DFT results

hexagonal WS2 (tungsten disulphide) in P-6m2, biaxially strained by +1.5% in the (0001) plane | GFN1-xTB (tight binding) (remark: doubtful: it relaxed to a cell whose proportions differ from the given one's by over 8%) | m_e*: 0.56 m_0
trigonal F6LiPbRb in P312 | r2SCANh | calculated direct band gap: 5.487 eV